Computed values

Calculations on an isolated Ir adatom on Cl-terminated Si(100)-(2×1) (one Cl per dimer atom) with rev-vdW-DF2 (remark: the same calculation in r2SCAN+rVV10 missed its lab check on barriers; the adatom is metastable, as it's lower once it enters or rearranges the surface; it may sink or react before it hops; it lies within the top layers, so is no ordinary adatom; the saddle lies beneath the surface) yield an Ea for hopping along the fast-diffusion direction of 1.116 eV. Calculations on a single Mo adatom on Cu(100) with Si in a quarter of its top layer with RPBE (remark: not checked against measurements; the adatom is metastable, as it's lower once it enters or rearranges the surface; functionals disagree on its spin; the added element's arrangement is assumed) yield an Ea for hopping along the fast-diffusion direction of 0.969 eV and an exchange-mechanism migration barrier of the adatom at the surface of 0.046 eV. With r2SCAN+rVV10 in VASP, we obtain for one manganese atom adsorbed on a graphene sheet (remark: this method missed its lab check on barriers) an Ea for hopping along the fast-diffusion direction of 0.126 eV. Calculations on a single Os adatom on monolayer MoS2 with GGA-PBEsol (remark: the same calculation in r2SCAN+rVV10 missed its lab check on barriers) yield an Ea for hopping along the fast-diffusion direction of 1.591 eV.